Simulation summary

compound	space group	method	result
NaCu2AcF8	I422	HSE06	computed smallest valence-to-conduction band separation at the same k-point 5.58 eV; computed band gap in the presence of spin-orbit coupling 5.48 eV
CuUSn2S5	Cmc21	HSE06	computed smallest valence-to-conduction band separation at the same k-point 0.82 eV
GaPoCl	Pnnm	HSE06	computed smallest valence-to-conduction band separation at the same k-point 2.21 eV; computed band gap in the presence of spin-orbit coupling 1.51 eV; computed smallest direct gap including spin–orbit coupling (SOC) 1.51 eV
Tl2Ag2HgF6	C2/m	r²SCAN	computed smallest valence-to-conduction band separation at the same k-point 2.51 eV; computed band gap in the presence of spin-orbit coupling 2.29 eV
CdSeF6	R-3	HSE06	computed smallest valence-to-conduction band separation at the same k-point 5.28 eV; computed band gap in the presence of spin-orbit coupling 4.79 eV
Gd3ONSe2	C2/m	HSE06	computed smallest valence-to-conduction band separation at the same k-point 2.77 eV
TiSi2O6	C2/c	GW (G0W0@r2SCAN)	computed smallest valence-to-conduction band separation at the same k-point 6.37 eV; quasiparticle weight at the valence band maximum 0.77; renormalisation factor Z at the conduction-band minimum 0.74
Sr3US7	Imm2	HSE06	computed smallest valence-to-conduction band separation at the same k-point 2.53 eV
ScAm(BO3)2	R-3	HSE06	computed smallest valence-to-conduction band separation at the same k-point 3.23 eV
Na2PuSe3	C2/m	HSE06	computed smallest valence-to-conduction band separation at the same k-point 1.45 eV
MnSn3(PO4)4	Pm	r2SCAN+U	computed smallest valence-to-conduction band separation at the same k-point 1.41 eV; computed band gap in the presence of spin-orbit coupling 1.40 eV
NaLi3Pb2O6	C2/m	HSE06	computed smallest valence-to-conduction band separation at the same k-point 2.98 eV; computed band gap in the presence of spin-orbit coupling 2.86 eV; computed smallest direct gap including spin–orbit coupling (SOC) 2.98 eV
Sr4HgF10	I4/m	HSE06	computed smallest valence-to-conduction band separation at the same k-point 5.81 eV; computed band gap in the presence of spin-orbit coupling 5.52 eV; computed smallest direct gap including spin–orbit coupling (SOC) 5.61 eV
Li2MnN2	P-3m1	HSE06	computed smallest valence-to-conduction band separation at the same k-point 2.08 eV
Ba4SnTeI2	P2/m	HSE06	computed smallest valence-to-conduction band separation at the same k-point 0.11 eV; computed band gap in the presence of spin-orbit coupling 0.08 eV; computed smallest direct gap including spin–orbit coupling (SOC) 0.08 eV
C9H13FN6O3	P-1	HSE06	computed smallest valence-to-conduction band separation at the same k-point 4.10 eV; computed band gap in the presence of spin-orbit coupling 4.05 eV